[r²SCAN] NbHf4N5 in I4/m, No. 87, (001) slab: surface energy σ = 1.58 J/m2
[r2SCAN+rVV10] WZnN2 in P63mc, No. 186, (10-12) slab: surface energy σ = 2.65 J/m2
[r²SCAN] Ba2MgSi2O7 in P-421m, (102) surface: surface energy σ = 1.03 J/m2
[r²SCAN] IrWB4 in P-6m2, No. 187, (10-11) slab: surface energy σ = 2.47 J/m2
[r²SCAN] CuHf6N4 in Cmcm, (110) surface: surface energy σ = 2.30 J/m2
[r2SCAN+rVV10] MgNa2Br4 in Pbam, No. 55, (111) slab: surface energy σ = 0.28 J/m2
[r²SCAN] double perovskite RuLuSr2O6, (11-1) slab: surface energy σ = 1.25 J/m2
[r²SCAN] Sn4PtRh2 in R-3m, No. 166, (10-17) slab: surface energy σ = 1.02 J/m2